Calculated properties

| compound | space group | theory | color coordinate L* | a* value | yellowness (b*) | C* value in CIELAB color space |
|---|---|---|---|---|---|---|
| orthorhombic YMgZn₃ | #63 | r²SCAN | 83 | 1 | 9 | 9 |
| cubic MnNiPdAl | #216 | r²SCAN | 73 | 0.00 | 1 | 1 |
| tetragonal MgCrON | #123 | r²SCAN | 58 | 0.00 | -7 | 7 |
| tetragonal Ba₂Cu₃ZnGe₄ | #115 | r²SCAN | 70 | 8 | 1 | 8 |
| orthorhombic YAuGeTe₃ | #63 | r²SCAN+rVV10 | 74 | 2 | -3 | 4 |
| orthorhombic Mn₃C | #63 | r²SCAN | 77 | 0.00 | -1 | 1 |
| Ta2Pd4Pt | C2/m | r²SCAN | 76 | 2 | -3 | 4 |
| rhombohedral LaMg₂Ag₂In₂ | #166 | r²SCAN | 77 | -2 | 2 | 2 |
| monoclinic Ir₂Cu₃Zn₄ | #12 | r²SCAN | 82 | 0.00 | 6 | 6 |
| Ba5Ge3F | I4/mcm | r²SCAN | 72 | -1 | 7 | 7 |
| Mo12NiAl3 | Pmmm | r²SCAN | 82 | 0.00 | 1 | 1 |
| tetragonal YCuBN | #129 | r²SCAN | 70 | 10 | 25 | 27 |
| orthorhombic Sc₃ZrCo₂ | #26 | r²SCAN | 77 | 1 | -2 | 2 |
| monoclinic Ni₄Ge₃Si | #6 | r²SCAN | 79 | -1 | 6 | 6 |
| orthorhombic Y₃AlGe₃ | #63 | r²SCAN | 74 | 3 | 1 | 3 |
| hexagonal BaPdSb | #194 | r²SCAN+rVV10 | 75 | -4 | 14 | 15 |
| tetragonal Ta₃Ga₂ | #127 | r²SCAN | 75 | 1 | 2 | 2 |
| orthorhombic CaCu₂Zn₁₀ | #69 | r²SCAN | 87 | 1 | 2 | 2 |
| Ca2MgSn | Fm-3m | r²SCAN | 79 | -5 | -9 | 10 |
| Ca3LaZn8 | R3m | r²SCAN | 87 | 4 | 3 | 4 |
| rhombohedral La₃Pd₂Al₇ | #166 | r²SCAN | 81 | 0.00 | -1 | 1 |
| orthorhombic Y₂Co₂In | #71 | r²SCAN | 77 | 1 | -1 | 2 |
| tetragonal Ta₂NbPt | #131 | r²SCAN | 84 | 0.00 | -3 | 3 |
| orthorhombic V₃GaC | #63 | r²SCAN | 78 | 0.00 | 2 | 2 |
| orthorhombic CaNi₂P₄ | #70 | r²SCAN | 69 | 1 | -2 | 2 |
| Sr2Pd4SnGe3 | P-4m2 | r²SCAN | 85 | -5 | 18 | 19 |
| Y8Ge3PSe3 | R-3m | r²SCAN+rVV10 | 66 | 4 | 4 | 6 |
| monoclinic MgZrAu₆ | #12 | r²SCAN | 81 | -1 | 3 | 3 |
| hexagonal Hf₃GeN₂ | #194 | r²SCAN | 86 | -1 | 3 | 3 |
| tetragonal Ni₄RhPt | #123 | r²SCAN | 87 | 2 | 1 | 2 |
| orthorhombic Fe₂CoNi₃ | #65 | r²SCAN | 84 | -1 | 2 | 2 |
| tetragonal MgVRh | #139 | r²SCAN | 82 | 1 | 0.00 | 1 |